First-principles data

Crystal; Case; Theory; Remark; Infrared intensity (per cell, field normal to the surface) [km/mol]
hydroxylated α-cristobalite SiO₂(101) (single silanols, 4.9 OH/nm²); "band of the bend of OH bonded to Si (mixed with the Si-O stretch of OH bonded to Si; the higher in wavenumber of 2 such; one mode per cell) at the reacting site before the step O-HfCl3* + HCOOH → O-HfCl2(O2CH)* + HCl (earlier: HfCl4 binds at O-H and loses Cl as HCl), 1.6 nm² surface cell"; PBEsol; not checked against measurements; 4.1